LDA gives Mo1 Nb2 S2 Se4 in P3m1 a DOS near E_F (about ±0.2 eV) of 0.615 states/eV per atom.
optB86b-vdW predicts that Al2 Au2 Ba1 in P4/nmm (at 0.5 GPa) has a DOS near E_F (about ±0.2 eV) of 0.605 states/eV per atom.